DFT results

Task: estimate the PET-OMAD-S (machine-learned potential) result for GaAl4Sb5 (space group R3m, No. 160) ((0001) in-plane biaxial strain of +1.5%, no out-of-plane cell relaxation).
Answer: energy difference ΔE with respect to the unstrained lattice 4.921 meV atom⁻¹ and mean in-plane stress σ_∥ (positive = tensile) 1.787 GPa

Task: estimate the PBEsol result for ScZnAlO4 (space group R3m, No. 160) ((0001) in-plane biaxial strain of +2%, no out-of-plane cell relaxation).
Answer: energy difference ΔE with respect to the unstrained lattice 10.71 meV atom⁻¹ and mean in-plane stress σ_∥ (positive = tensile) 7.638 GPa

Task: estimate the PET-MAD-S 1.6 (machine-learned potential) result for TiMoIr3Co3 (space group P-4m2) (+2% biaxial strain in the (001) plane).
Answer: energy difference ΔE with respect to the unstrained lattice 13.55 meV atom⁻¹ and mean in-plane stress σ_∥ (positive = tensile) 8.082 GPa

Task: estimate the PET-MAD-S 1.6 (machine-learned potential) result for fluorite-type CoSi2 (space group Fm-3m) (+4.5% shear strain between [110] and [001]).
Answer: energy difference ΔE with respect to the unstrained lattice 6.685 meV atom⁻¹ and shearing stress 3.920 GPa

Q: What does GFN1-xTB (tight binding) give for WMoS4 (space group P-6m2, No. 187) (under uniaxial strain of +3.6% in the [0001] direction)?
A: The energy difference ΔE with respect to the unstrained lattice is 4.699 meV atom⁻¹ and the uniaxial stress (tension positive) is 2.150 GPa.

Task: estimate the MACE-MPA-0 (machine-learned potential) result for Fe4Ta2O9 (space group P-3c1, No. 165) (-0.75% (0001) biaxial strain).
Answer: energy difference ΔE with respect to the unstrained lattice 0.966 meV atom⁻¹ and mean in-plane stress σ_∥ (positive = tensile) -1.756 GPa

Q: What does PBEsol give for Sr3Ir2O7 (space group Ccce, No. 68) (under uniaxial strain of +1% in the [100] direction)?
A: The energy difference ΔE with respect to the unstrained lattice is 0.427 meV atom⁻¹ and the uniaxial stress (tension positive) is 1.050 GPa.

Q: What does MACE-MPA-0 (machine-learned potential) give for In6Sn (space group C2/m, No. 12) ((001) in-plane biaxial strain of +1.5%, no out-of-plane cell relaxation) (remark: doubtful: it relaxed to a cell whose proportions differ from the given one's by over 8%)?
A: The energy difference ΔE with respect to the unstrained lattice is 2.382 meV atom⁻¹ and the mean in-plane stress σ_∥ (positive = tensile) is 0.906 GPa.

Task: estimate the r²SCAN+D3(BJ) result for AuGaSSe (space group Cm, No. 8) (+1% (001) biaxial strain).
Answer: energy difference ΔE with respect to the unstrained lattice 1.673 meV atom⁻¹ and mean in-plane stress σ_∥ (positive = tensile) 1.242 GPa

Task: estimate the PET-OMAD-S (machine-learned potential) result for InGaAsSb (space group Pm, No. 6) (+1.5% shear deformation between [100] and [010]).
Answer: energy difference ΔE with respect to the unstrained lattice 0.530 meV atom⁻¹ and shearing stress 0.401 GPa

Q: What does SevenNet-0 (machine-learned potential) give for HfTiGe2Si2 (space group C2, No. 5) (under uniaxial strain of +0.8% in the [001] direction)?
A: The energy difference ΔE with respect to the unstrained lattice is 0.537 meV atom⁻¹ and the uniaxial stress (tension positive) is 1.342 GPa.

Task: estimate the SevenNet-0 (machine-learned potential) result for MgPtO2 (space group R-3m, No. 166) (under uniaxial strain of +1% in the [11-20] direction).
Answer: energy difference ΔE with respect to the unstrained lattice 0.152 meV atom⁻¹ and uniaxial stress (tension positive) 0.384 GPa

Task: estimate the PET-OMat-S (machine-learned potential) result for WMoN2 (space group P3m1, No. 156) ((0001) in-plane biaxial strain of +1.5%, no out-of-plane cell relaxation).
Answer: energy difference ΔE with respect to the unstrained lattice 9.404 meV atom⁻¹ and mean in-plane stress σ_∥ (positive = tensile) 9.545 GPa

Q: What does MACE-MPA-0 (machine-learned potential) give for Ga3V3N8 (space group P-6, No. 174) (+1.6% [11-20] uniaxial strain, lateral dimensions fixed)?
A: The energy difference ΔE with respect to the unstrained lattice is 1.358 meV atom⁻¹ and the uniaxial stress (tension positive) is 2.080 GPa.

Q: What does LAK give for Cs2SnGeI6 (space group P4/m, No. 83) (-3% [001] uniaxial strain, lateral dimensions fixed) (remark: doubtful: it includes the strain energy of another functional's geometry)?
A: The energy difference ΔE with respect to the unstrained lattice is 9.549 meV atom⁻¹.

Q: What does MACE-MPA-0 (machine-learned potential) give for Ni6TlAlN2 (space group P4/mmm, No. 123) (+1.5% (001) biaxial strain)?
A: The energy difference ΔE with respect to the unstrained lattice is 3.792 meV atom⁻¹ and the mean in-plane stress σ_∥ (positive = tensile) is 3.490 GPa.

Task: estimate the SevenNet-0+D3(BJ) (machine-learned potential) result for CdSnSiGeO7 (space group P1, No. 1) (-2% (001) biaxial strain).
Answer: energy difference ΔE with respect to the unstrained lattice 6.392 meV atom⁻¹ and mean in-plane stress σ_∥ (positive = tensile) -4.068 GPa

Q: What does PBE give for MgCdZn2O4 (space group Amm2, No. 38) (+2% [100] uniaxial strain, lateral dimensions fixed)?
A: The energy difference ΔE with respect to the unstrained lattice is 2.830 meV atom⁻¹ and the uniaxial stress (tension positive) is 3.438 GPa.

Q: What does MACE-MPA-0 (machine-learned potential) give for CdZnW2O8 (space group P2, No. 3) (-3% (001) biaxial strain)?
A: The energy difference ΔE with respect to the unstrained lattice is 13.31 meV atom⁻¹ and the mean in-plane stress σ_∥ (positive = tensile) is -6.120 GPa.

Task: estimate the GFN1-xTB (tight binding) result for CoNi3Si4 (space group Pm, No. 6) (+4.5% (010) biaxial strain).
Answer: energy difference ΔE with respect to the unstrained lattice 17.52 meV atom⁻¹ and mean in-plane stress σ_∥ (positive = tensile) 4.944 GPa

Q: What does PBEsol+D3 give for Mg3Cd4SeTe6 (space group Cm, No. 8) (+2% (001) biaxial strain)?
A: The energy difference ΔE with respect to the unstrained lattice is 3.226 meV atom⁻¹ and the mean in-plane stress σ_∥ (positive = tensile) is 0.805 GPa.

Task: estimate the r²SCAN+D3(BJ)-ATM result for C (space group Fd-3m) (+3% biaxial strain in the (001) plane, other dimensions held).
Answer: energy difference ΔE with respect to the unstrained lattice 36.85 meV atom⁻¹ and mean in-plane stress σ_∥ (positive = tensile) 32.96 GPa

Q: What does PET-OMat-S (machine-learned potential) give for ZrHfO4 (space group P-4m2) (+1% biaxial strain in the (001) plane)?
A: The energy difference ΔE with respect to the unstrained lattice is 3.869 meV atom⁻¹ and the mean in-plane stress σ_∥ (positive = tensile) is 5.352 GPa.

Task: estimate the PBEsol result for MgCdZn4O6 (space group Cm, No. 8) (+3.6% shear deformation between [001] and [010]).
Answer: energy difference ΔE with respect to the unstrained lattice 1.696 meV atom⁻¹ and shearing stress 1.213 GPa